amorphous InGaZnO4 (cooled at 270 K/ps), Ga atom (bonded to 6 O at 1.88 to 2.34 Å), defect-free, quenched sample 4
functional: HSE06 on r2SCAN geometries
remark: such values missed their lab check; a learned potential made the glass; the sign means little, as η is near 1
quadrupole coupling C_Q of ⁷¹Ga: 25.2 MHz

Cu (space group Fm3̄m), (111) cleavage through a layer of substitutional Pd on Cu sites, Γ_Pd = 4.52 nm⁻² (1 per 4 primitive 2D cells), cell charge q = 0, cleaved between atomic planes spaced by 2.06 Å
functional: RPBE on rescaled r2SCAN geometries
remark: the same calculation in r2SCAN missed its lab check
change in the relaxed work of separation per Pd atom (its segregation energy from the crystal to the new surface, negative if it embrittles): -0.08 eV
relative change in the relaxed work of separation (from the pure crystal's): -2.5 %

H-passivated GaN(0001), reaction Ga(CH3)3(g) + H* → Ga(CH3)2* + CH4(g) (exchange with a surface group; the molecule's C atom bonds to the surface group's H atom, and the rest of the molecule stays on the surface) at a surface Ga atom, H on 3 of every 4 surface atoms, 1.05 nm² slab cell
functional: RPBE//r2SCAN+rVV10
remark: not checked against measurements; other bonds change too; the product isn't quite the equation's
reaction energy (from the separated reactants to the separated products): 0.79 eV
reaction energy (from the separated reactants to the adsorbed products, before desorption): 0.88 eV
desorption energy of the gaseous product: -0.09 eV

bare molybdenum(110), reaction Hf(NMe2)4 → C8H23HfN4* + H* (by C-H scission; Hf(NMe2)4 = tetrakis(dimethylamido)hafnium) at a full inhibitor layer of butanal (bound by butanal → C4H7O* + ½ H2; 5.9 per nm²), less one molecule per cell,, surface cell area 1.54 nm², p = 10 Pa
functional: transition-state theory on optB88-vdW//r2SCAN+rVV10
remark: not checked against measurements; with estimated vibrations
Arrhenius activation energy of the reaction from the adsorbed state (250 °C): 2.00 eV
log10 of the rate constant of the reaction from the adsorbed state in s⁻¹ (250 °C): -10.2
log10 of the reaction probability per collision (250 °C): -21.3